In the lab, CdS (F-43m) shows an electronic permittivity of 5.27 (zincblende) and a refractive index of 2.5 (hawleyite, at 589 nm). In the lab, CdS (P63mc) shows a size of the birefringence of 0.018 (single crystal, at 650 nm). When cubic cadmium sulfide (F-43m, no. 216) is calculated with r2SCAN+D3(BJ)-ATM, the mean high-frequency relative permittivity is 5.481, the directionally averaged long-wavelength refractive index is 2.341 and the signed birefringence (n<sub>ε</sub> − n<sub>ω</sub>) is 0.000.
When tetragonal Si<sub>3</sub>Ge (P-4m2, no. 115) is calculated with r²SCAN, the G<sub>Hill</sub> is 65.48 GPa, the Hill-averaged Young's modulus is 158.8 GPa, the elastic stiffness constant C<sub>11</sub> is 188.0 GPa, the elastic stiffness constant C<sub>12</sub> is 30.22 GPa and the elastic stiffness constant C<sub>13</sub> is 58.56 GPa.
We ran LDA on hexagonal PbCdTe<sub>2</sub> (P-6m2, no. 187) and found that its electronic DOS in a window of about ±0.2 eV centered on the Fermi energy is 0.057 states/eV per atom.
We ran revPBE on Ni3Co3Al2 (P-6m2) and found that its net magnetic moment μ is 0.56 Bohr magnetons per atom.
We ran GGA-PBE on tetragonal Zn<sub>2</sub>STe (P-4m2, no. 115) ((110) biaxial strain, ε<sub>∥</sub> = -2.25%, ε<sub>⊥</sub> = 0) and found that its avg. NN distance r<sub>NN</sub> is 2.434 angstrom, its minimum first-shell coordination distance d<sub>min</sub> of Zn is 2.383 angstrom and its largest Zn–ligand distance in the first coordination shell is 2.590 angstrom.
We ran r²SCAN on Ca2CoSn2O7 (P-421m) and found that its max. atomic spin moment m<sub>s</sub> is 2.630 Bohr magnetons.
We ran r²SCAN on hexagonal Ta<sub>2</sub>NbWC<sub>4</sub> (P-6m2, no. 187) ((0001) in-plane biaxial strain of -1%) and found that its electronic DOS in a window of about ±0.2 eV centered on the Fermi energy is 0.616 states/eV per atom, its strain energy per atom is 5.171 meV/atom and its average of the two in-plane principal stresses (tension taken as positive) is -7.305 GPa.
We ran MACE-MPA-0 (machine-learned potential) on Heusler TmAu2In (Fm-3m) and found that its G<sub>Hill</sub> is 28.39 GPa, its Hill-averaged Young's modulus is 76.99 GPa, its elastic stiffness constant C<sub>11</sub> is 117.1 GPa, its elastic stiffness constant C<sub>12</sub> is 74.94 GPa, its elastic stiffness constant C<sub>44</sub> is 34.66 GPa and its Poisson's ratio (Voigt–Reuss–Hill average) is 0.356.
We ran r²SCAN on orthorhombic GaB<sub>2</sub>N<sub>2</sub>P (Imm2, no. 44) (remark: doubtful: it includes the strain energy of another functional's geometry) and found that its formation energy is -0.62 eV per atom.
When cubic Ti<sub>3</sub>Pt (Pm-3n, no. 223) is calculated with GGA-PBEsol (remark: doubtful: it includes the strain energy of another functional's geometry), the formation energy is -0.68 eV per atom.
We ran LDA on rhombohedral ScIn<sub>2</sub>GaO<sub>6</sub> (R3, no. 146) (+1% uniaxial strain parallel to [1-100]) (remark: doubtful) and found that its directional harmonic mean hole mass ⟨1/m<sub>h</sub>*⟩⁻¹ is 1.950 m₀.
We ran r²SCAN on monoclinic MgZnGe<sub>2</sub>O<sub>4</sub> (Cm, no. 8) and found that its V/N is 12.9 Å³/atom.